Within DFT-r2SCAN, As1 Ga1 Ni5 (P4/mmm, #123) is found to have a volume of 12 Å³ per atom.
Ge2 Mg1 O8 Sr3 (P2₁/c, #14) was studied in DFT-r2SCAN, where its volume equals 14 Å³ per atom.
Within r²SCAN+rVV10, Nb2 P1 Te2 (R3̄m, #166) is found to have a volume of 23 Å³ per atom.
Within DFT-r2SCAN, H1 O3 Pa2 (P4̄m2, #115) is found to have a volume of 13 Å³ per atom.